First-principles data

When Rb2S(010) [Pnma, #62] (thickness t = 5.0 Å) is calculated with PBE+D3 (remark: doubtful), the computed energy band gap is 2.18 eV.
We ran r2SCAN on vacancy-ordered double perovskite Cs2TeCl6(111) [Fm-3m, #225] (thickness t = 18.7 Å) and found that its computed smallest valence-to-conduction band gap at the same k-point is 3.093 eV.
When the (010) surface of cotunnite-type CaH2 [Pnma] (5.3 Å film) is calculated with SCAN, the EA is 0.89 eV.
When a neutral Ni-on-C antisite (NiC) in CaHfNi2C2 [P-4m2, #115] (relative to the pure elements, supercell of 24 atoms) is calculated with SevenNet-l3i5 (machine-learned potential), the energy of formation is 2.60 eV.